[r2SCAN molecular dynamics] hydrogen-terminated silicon (100)-(2×1) with singly capped dimer atoms and 5.1 × 10¹⁴ cm⁻² of bromine in place of hydrogen, recoil ejection of Br from the surface, single trajectory, topmost Br bonded to 1 surface Si atom and given 4.909 eV of kinetic energy along the outward normal, 1.18 nm² supercell, T = 0 K: increase in potential energy at t = 16.19 fs = 0.80 eV, increase in potential energy at t = 33.79 fs = 1.76 eV, increase in potential energy at t = 53.59 fs = 2.71 eV, increase in potential energy at t = 79.99 fs = 3.57 eV, increase in potential energy at t = 117.39 fs = 3.83 eV
[r2SCAN molecular dynamics] bare Pt(111) slab, one impact of a neutral 14.3 eV Xe atom, projectile launched 45° from the normal, aimed to miss one top-layer platinum atom by 1.17 Å and another by 1.94 Å, 0 K substrate, depths taken from the highest host atom, negative above it (remark: one trajectory, not a mean): increase in potential energy at t = 84.3 fs = 5.95 eV, increase in potential energy at t = 92.6 fs = 4.89 eV, increase in potential energy at t = 134.2 fs = 3.90 eV, increase in potential energy at t = 173.5 fs = 4.08 eV, increase in potential energy at t = 232 fs = 4.22 eV, increase in potential energy at t = 271.1 fs = 3.58 eV
[r2SCAN molecular dynamics] Si0.5Ge0.5(100)-(2×1), with one Cl on each dimer atom, recoil ejection of GeCl from the surface, kick along the outward normal to the group GeCl as a whole, which has 2 Ge-Ge and 1 Ge-Si bonds to the surface and whose Ge lies 2.05 Å below the highest atom, 1.22 nm² cell at 0 K, one trajectory after a recoil of 7.011 eV: increase in potential energy at t = 15.48 fs = 0.83 eV, increase in potential energy at t = 31.81 fs = 2.38 eV, increase in potential energy at t = 50.45 fs = 3.50 eV, increase in potential energy at t = 76.58 fs = 4.11 eV, increase in potential energy at t = 100.43 fs = 4.35 eV, increase in potential energy at t = 132.23 fs = 4.83 eV
[r2SCAN molecular dynamics] fluorinated monoclinic HfO2(-111), with 18.3 F per nm², one impact of a neutral 15 eV Ar atom, incident along the normal, aimed at a point 0.1 Å from the highest atom, which is F, on a line that passes 0.08 Å from F 1.8 Å above the top and 0.69 Å from Hf at the top, slab at 0 K, depths below the host's highest atom, negative above it (remark: the total energy wasn't well conserved; one trajectory, not a mean): increase in potential energy at t = 1.3 fs = 0.00 eV, increase in potential energy at t = 8.9 fs = 0.13 eV, increase in potential energy at t = 16.7 fs = 1.85 eV, increase in potential energy at t = 26.3 fs = 8.09 eV, increase in potential energy at t = 28.7 fs = 9.74 eV, increase in potential energy at t = 69.6 fs = 7.28 eV